DFT results

At the HISS level, a V_Y[0] center (17-fold site) in Y-Zn-Al compound Y3Zn9Al2 [#12] (28 atoms per supercell) shows a density of states within about 0.4 eV of the Fermi level of 0.380 states/eV per atom.
According to r2SCAN+rVV10, the barium nickel oxide BaNi4O8 [#166] (remark: doubtful: the cell's symmetry or starting geometry may have kept it from a lower structure) has a density of states within about 0.4 eV of the Fermi level of 0.389 states/eV per atom, a spin polarisation near the Fermi level of 13.75 % and a largest spin moment on one atom of 1.647 μB.
At the DFT-HSE06 level, a Ga_Al center (next to 6 Al and 6 Cu) in Ni-Cu-Al compound NiCu2Al2 [#160] (1 of 14 replaced) shows a density of states within about 0.4 eV of the Fermi level of 0.322 states/eV per atom.
According to HISS, an In_i[0] center in La-Rh-Pt-In compound La3RhPt2In3 [#157] (27 atoms per supercell) (remark: doubtful: a label or description may not fit the structure that was computed) has a density of states within about 0.4 eV of the Fermi level of 0.466 states/eV per atom.
At the DFT-PBEsol level, a N_B center (site 3 of 3) in gadolinium boride GdB4 [#127] (1 of 32 replaced) shows a density of states within about 0.4 eV of the Fermi level of 0.199 states/eV per atom, a spin polarisation near the Fermi level of -32.34 %, a net spin moment of the cell of 55.02 μB and a largest spin moment on one atom of 6.872 μB.
At the DFT-HSE06 level, a Nb_Mo[0] center (site 1 of 3) in Nb-Mo compound NbMo7 [#166] (32 atoms per supercell) shows a density of states within about 0.4 eV of the Fermi level of 0.398 states/eV per atom.
At the SCAN+rVV10 level, a Hf_Ca center in calcium scandium selenide CaScSe2 [#123] (1 of 8 replaced) shows a density of states within about 0.4 eV of the Fermi level of 0.398 states/eV per atom.
At the DFT-r2SCAN level, a Pd_P[0] center in barium palladium bismuth phosphide BaPd4BiP2 [#123] (32 atoms per supercell) shows a density of states within about 0.4 eV of the Fermi level of 0.574 states/eV per atom.
According to MVS, the titanium aluminum carbide Ti4AlC3 [#194] has a density of states within about 0.4 eV of the Fermi level of 0.251 states/eV per atom.
According to DFT-PBEsol, the strontium calcium yttrium oxide Sr3CaY2O6 [#8] has a density of states within about 0.4 eV of the Fermi level of 0.215 states/eV per atom and an energy of mixing from Ca2YO3 and Sr2YO3 in the P-3m1 structure of 9.877 meV/atom.
At the rVV10 level, a Te_Se center (site 5 of 5) in HfPt2SSe5 [#156] (1 of 20 replaced) shows a density of states within about 0.4 eV of the Fermi level of 0.179 states/eV per atom.
According to DFT-r2SCAN, a Re_Co center in α-Co [#194] (1 of 36 replaced) has a density of states within about 0.4 eV of the Fermi level of 0.852 states/eV per atom, a spin polarisation near the Fermi level of -56.69 %, a net spin moment of the cell of 57.62 μB and a largest spin moment on one atom of 1.822 μB.
At the DFT-PBEsol level, an O_i[0] center in Mn-Au-Ag compound MnAu9Ag2 [#123] (24 atoms per supercell) (remark: not the ground state) shows a density of states within about 0.4 eV of the Fermi level of 0.327 states/eV per atom, a spin polarisation near the Fermi level of -12.14 %, a net spin moment of the cell of 9.014 μB and a largest spin moment on one atom of 4.075 μB.
At the DFT-PBEsol level, a neutral Cu vacancy (site 2 of 2) in YCuAl2 [C2/m] (36-atom cell) shows a density of states within about 0.4 eV of the Fermi level of 0.560 states/eV per atom.
According to DFT-PBEsol, a Si_C center in magnesium scandium zirconium carbide MgScZr2C [#123] (1 of 6 replaced) has a density of states within about 0.4 eV of the Fermi level of 0.796 states/eV per atom.
According to r2SCAN+D3(BJ)-ATM+SOC, the calcium tantalum arsenide CaTaAs2 [#166] has a density of states within about 0.4 eV of the Fermi level of 0.437 states/eV per atom.
At the DFT-HSE06 level, a V_Sc[0] center (10-fold site) in Sc-Ag-Ga compound Sc8AgGa2 [#12] (33 atoms per supercell) shows a density of states within about 0.4 eV of the Fermi level of 0.783 states/eV per atom.
According to PBEsol+D3(BJ), a neutral Ba vacancy in Ba2Mg17 [R-3m] (38-atom cell) has a density of states within about 0.4 eV of the Fermi level of 0.519 states/eV per atom.
According to HSE12s, a Hf_Sc center in Sc-Zr compound Sc4Zr [#12] (1 of 24 replaced) has a density of states within about 0.4 eV of the Fermi level of 1.176 states/eV per atom.
According to DFT-PBEsol, an Al_B center in calcium nickel boride CaNi4B [#191] (1 of 6 replaced) has a density of states within about 0.4 eV of the Fermi level of 0.860 states/eV per atom.
At the DFT (LDA) level, a Mo_Ir center in CsCl-type IrAl (25% Mo doping) shows a density of states within about 0.4 eV of the Fermi level of 0.609 states/eV per atom.
According to r2SCAN+rVV10, a V_Ni[0] center (site 2 of 3) in yttrium nickel gold arsenide Y2Ni4AuAs3 [#115] (30 atoms per supercell) has a density of states within about 0.4 eV of the Fermi level of 0.568 states/eV per atom.
At the DFT-HSE06 level, an Au_Zn center (next to 5 Ir, 1 Sr and 4 Zn) in Sr-Ir-Zn compound SrIr5Zn7 [#5] (1 of 14 replaced) shows a density of states within about 0.4 eV of the Fermi level of 0.386 states/eV per atom.
According to DFT-HSE06, the Ru-Cu-Al compound RuCu3Al6 [#156] has a density of states within about 0.4 eV of the Fermi level of 0.176 states/eV per atom.
At the DFT-PBEsol level, a Hf_La center in La-Pd-Ga-Al compound La2Pd4GaAl3 [#21] (1 of 6 replaced) (remark: doubtful: the cells may differ in a second way, such as a distortion that only some of them made, so their differences needn't come from the stated change) shows a density of states within about 0.4 eV of the Fermi level of 0.686 states/eV per atom.
According to DFT-HSE06, a Sn_Al center (site 2 of 5) in La-Ag-Al compound La2AgAl7 [#115] (1 of 28 replaced) has a density of states within about 0.4 eV of the Fermi level of 0.315 states/eV per atom.
At the r2SCAN+rVV10 level, Co substituting for Ni in NbNi2Si2 [I4/mmm] (1 in 10) shows a density of states within about 0.4 eV of the Fermi level of 0.475 states/eV per atom, a spin polarisation near the Fermi level of -8.74 %, a net spin moment of the cell of 2.389 μB and a largest spin moment on one atom of 1.044 μB.
According to DFT-r2SCAN, Al substituting for As in Mn3As [P21/m] (1 in 8) (remark: doubtful: the cells may be in different spin or electronic states, so their differences needn't come from the stated change) has a density of states within about 0.4 eV of the Fermi level of 0.556 states/eV per atom, a spin polarisation near the Fermi level of -3.57 % and a net spin moment of the cell of 3.699 μB.
At the WC level, a W_Sc center (site 2 of 2) in Sc4ZnC2Bi [#187] (1 of 16 replaced) shows a density of states within about 0.4 eV of the Fermi level of 0.585 states/eV per atom.
At the AM05 level, a Zr_Sc center (next to 3 Al, 4 Cu, 1 Ir and 6 Sc) in Sc-Ir-Cu-Al compound Sc4IrCu2Al [#166] (1 of 16 replaced) shows a density of states within about 0.4 eV of the Fermi level of 0.642 states/eV per atom.
At the HISS level, Ag substituting for Zn in Ni6Zn2C [Fm-3m] (1 in 8) (remark: doubtful) shows a density of states within about 0.4 eV of the Fermi level of 0.171 states/eV per atom.
At the DFT-HSE06 level, a V_Te[0] center in Zr2N2Te [#164] (30 atoms per supercell) shows a density of states within about 0.4 eV of the Fermi level of 0.158 states/eV per atom.